DFT results

Task: estimate the r²SCAN result for cleavage fracture on a (001) plane decorated with Zr_Mo substitutional defects in MoSi₂ in I4/mmm (C11b, Zr areal density 2.44 atoms/nm², i.e. 1 per 4 primitive cells of the cleavage plane, no net charge, cleavage between layers separated by 1.33 Å, symmetric Si termination).
Answer: rigid decohesion energy at an opening of 2.2 Å 4.375 J m⁻² and unrelaxed cleavage energy at full separation 4.732 J m⁻²

Task: estimate the r²SCAN result for cleavage fracture on a (111) plane decorated with Sn_Si substitutional defects in CoSi₂ in Fm3̄m (fluorite prototype, 2.05 Sn/nm² or 1 per 4 primitive cells in the plane, uncharged cell, cleavage between planes with d = 1.53 Å, Si outermost on both fracture surfaces).
Answer: rigid decohesion energy at an opening of 0.25 Å 0.361 J m⁻², rigid decohesion energy at an opening of 0.45 Å 0.875 J m⁻², rigid decohesion energy at an opening of 0.65 Å 1.389 J m⁻², rigid decohesion energy at an opening of 0.9 Å 1.935 J m⁻², rigid decohesion energy at an opening of 1.4 Å 2.603 J m⁻² and rigid decohesion energy at an opening of 2.2 Å 2.901 J m⁻²

Q: What does r²SCAN give for cleavage fracture along a (111) sheet of O_i defects in Ir in Fm3̄m (3.91 O atoms/nm² (1 per 4 primitive surface cells), charge-neutral supercell, cleaved between atomic layers 2.22 Å apart)?
A: The rigid decohesion energy at an opening of 0.25 Å is 0.438 J m⁻², the rigid decohesion energy at an opening of 0.36 Å is 0.759 J m⁻², the rigid decohesion energy at an opening of 0.45 Å is 1.025 J m⁻², the rigid decohesion energy at an opening of 0.65 Å is 1.568 J m⁻², the rigid decohesion energy at an opening of 0.9 Å is 2.102 J m⁻² and the rigid decohesion energy at an opening of 1.4 Å is 2.746 J m⁻².

Q: What does r²SCAN give for cleavage through a sheet of Sn on Cu sites in the (111) plane of Cu in Fm-3m (2.01 Sn per nm² or 1 per 9 primitive cells of the plane, neutral cell, cut between atomic planes 2.06 Å apart)?
A: The unrelaxed cleavage energy at full separation is 2.789 J m⁻².

Q: What does r²SCAN give for cleavage fracture on a (0001) plane decorated with Zr_Ru substitutional defects in Ru in P6₃/mmc (3.95 Zr atoms/nm² (1 per 4 primitive surface cells), charge-neutral supercell, cleaved between atomic layers 2.13 Å apart)?
A: The rigid decohesion energy at an opening of 0.25 Å is 0.406 J m⁻², the rigid decohesion energy at an opening of 0.45 Å is 1.043 J m⁻², the rigid decohesion energy at an opening of 0.57 Å is 1.462 J m⁻², the rigid decohesion energy at an opening of 0.65 Å is 1.744 J m⁻², the rigid decohesion energy at an opening of 0.9 Å is 2.584 J m⁻² and the rigid decohesion energy at an opening of 1.4 Å is 3.895 J m⁻².